Simulation summary

crystal & space group & system & method & on-site force constant of Fe along the softest direction [eV/Å²] & Fe self-force constant in the principal direction of intermediate stiffness [eV/Å²] & on-site spring constant k$_{max}$ of iron in the direction of greatest stiffness [eV/Å²] \\
\hline
alpha-Al$_{2}$O$_{3}$ & - & Fe on the Al site ($\mathrm{Fe_{Al}}$), +1 charge state with 2 unpaired e⁻ & hybrid DFT (HSE06) & 31.4 & 33.8 & 36.8 \\
rutile O$_{2}$Sn & P4$_{2}$/mnm & Fe interstitial ($\mathrm{Fe_{i}}$), +2 charge state with 4 unpaired e⁻ & DFT (PBEsol) & 5.9 & 10.0 & 27.9 \\